Simulation summary

Crystal, Space group, System, Theory, Remark, Result
isolated neutral He–Hf atom pair, -, "ΔE = E_pair − ΣE_atom, lowest electronic state identified", scalar-relativistic PBE0, not checked against measurements, interaction energy (0.1 Å apart) 8957.7 eV; interaction energy (0.125 Å apart) 6135.8 eV; interaction energy (0.15 Å apart) 4400.4 eV; interaction energy (0.2 Å apart) 2448.0 eV; interaction energy (0.25 Å apart) 1479.4 eV; interaction energy (0.3 Å apart) 959.9 eV
NiAl, Pm-3m, "Ar trapped at a vacancy of Al, Ar next to 8 Ni and 6 Al", r²SCAN, "rough, from a coarse k-mesh", relaxation volume 11.5 Å³
gaseous ZnI2, -, name: zinc diiodide, r²SCAN-D4//ωB97X-D3(BJ), "not checked against measurements; probably a little low, as the bonds to iodine come out too short", vertical electron affinity 0.49 eV; anion vertical detachment energy 2.42 eV
pre-reactive complex for gas-phase ligand exchange between SnCl2 and Zn(C2H5)2 to form Sn(C2H5)Cl and Zn(C2H5)Cl, -, 2S+1 = 1, ωB97M-V//ωB97X-D3(BJ), not checked against measurements, enthalpy at 298 K relative to the separated reactants -38.3 kJ/mol
"Li-Nb codoped zincblende GaN with 8.33% and 8.33% of the cations replaced, respectively", -, "zero pressure, one Ga40Li4Nb4N48 SQS", HSE06 on r²SCAN+rVV10 geometries, this method missed its lab check, calculated band gap (counting any defect levels) 1.69 eV
a-InGaZnO (In:Ga:Zn = 1:1:2), -, "O atom (bonded to 1 Ga and 3 Zn at 1.97 to 2.05 Å), defect-free, melt-quenched sample 5", HSE06 on r²SCAN geometries, such values missed their lab check; a learned potential made the glass, quadrupole coupling C_Q of ¹⁷O -3.22 MHz
clean Ru(0001), -, "reaction RuCp2 → C10H9Ru* + H* (dissociative adsorption), surface supercell of 1.01 nm²", r²SCAN+rVV10, not checked against measurements, adsorption energy before reaction (negative if bound) -1.31 eV; reaction energy (from the separated reactants to the product) -1.98 eV
L21 Ni2TiIn, -, r2SCAN-relaxed structure, r²SCAN + Boltzmann transport with a constant mean free path, not checked against measurements; the lattice has imaginary phonons at 295 K in one or more functionals, "transverse orbital magnetoresistance Δρ/ρ (averaged over three axes, with field times mean free path at 100 T nm) 1.3 %; transverse orbital magnetoresistance Δρ/ρ (averaged over three axes, with field times mean free path at 1000 T nm) 39 %; longitudinal orbital magnetoresistance Δρ/ρ (averaged over three axes, with field times mean free path at 100 T nm) 0.90 %; longitudinal orbital magnetoresistance Δρ/ρ (averaged over three axes, with field times mean free path at 1000 T nm) 14 %"
theta-Al2O3, C2/m, "interstitial Cl, in the lowest form on its migration path", GGA-PBEsol, not checked against measurements, "relaxation volume (charge -1, Fermi level at the valence band top) 16.1 Å³; relaxation volume (charge -1, Fermi level at the conduction band bottom) 8.9 Å³"
reaction C2H5* + O* → C2H4* + OH* on the Mo(321) surface, -, -, optB88-vdW//rev-vdW-DF2, not checked against measurements, reaction energy (each species adsorbed separately) 0.51 eV
bare a-InGaZnO4, -, "surface Zn atom (bonded to 3 O, and to O of the adsorbate; 1.6 Å below the adsorbate-free surface's top heavy atom) beside intact adsorbed H2O, surface concentration Γ = 0.86 nm⁻²", r²SCAN+rVV10, "one small patch, and a learned potential made the glass; at best metastable, as a reacted form is lower", shortest bond length Zn-O 1.89 Å; longest bond length Zn-O 2.03 Å; bond length Zn-O (to the adsorbate) 2.03 Å
polar Pca2₁ HfO2 containing In on 18.8% of cation sites together with compensating O-site vacancies on 4.69% of O sites, -, "zero pressure, one Hf26In6O61 SQS", HSE, not checked against measurements; the polar phase is strongly distorted, lattice constant a 5.217 Å; lattice constant b 5.073 Å; lattice constant c 5.103 Å
YAl3N4, Cm, "In on Al's site, an ordered alloy, on the 2a site with 4 N neighbours at a mean 1.96 Å", r²SCAN, -, Bader charge of the In atom (defect charge 0) 1.48 e; Bader charge of the In atom (defect charge -2) 0.53 e
orthorhombic TiSi2, Fddd, tin-on-titanium substitution, r²SCAN, -, Bader charge of Sn 0.22 e; magnetic moment of Sn 0.0 μB; relaxation volume 11.5 Å³; shortest Sn-Si distance 2.74 Å; shortest Sn-Ti distance 3.18 Å
unsupported 5-cation-layer HfO2 (100) slab cleaved from the tetragonal P42/nmc phase, -, "pristine surface, indexed using lattice parameters 3.6, 3.6 and 5.2 Å", one-shot HSE06 on r²SCAN+rVV10 orbitals and geometries, not checked against measurements; the k-mesh can miss a band edge, "electron affinity (from the bulk band edge, mean of both faces) 0.55 eV"
quartz (SiO2), P3221, "germanium-on-silicon substitution neighboring an oxygen self-interstitial, charge +1, spin 1/2, about C1 symmetry, nucleus: Ge with 4 O at 1.69 to 1.93 Å, part of the defect, 1.93 Å from the atom with the most spin", PBEsol on HSE06 geometries, the isotropic part lacks core polarization, isotropic ⁷³Ge hyperfine coupling a 3.13 MHz; axial ⁷³Ge hyperfine coupling b (A∥ = a + 2b) -0.10 MHz